CoSbO4(110) (Imma) (4.2 Å film) was studied in DFT-PBEsol, where its electron affinity equals 5.24 eV.

The (100) surface of InGaAs2 (Pmn21) (12.4 Å film) was studied in DFT-PBEsol, where its electron affinity equals 4.11 eV.

When ZnTe (cubic, F-43m) is measured, the electron affinity is 3.53 eV (298 K). The (10-10) surface of wurtzite ZnTe (P63mc) (3.7 Å film) was studied in PBE+D4, where its electron affinity equals 3.04 eV.

In experiments on Ta2O5 (phase not stated), the electron affinity is 3.3 eV. Within RPBE, Ta2O5(110) (Cmmm) (3.7 Å film) is found to have an electron affinity of 3.75 eV.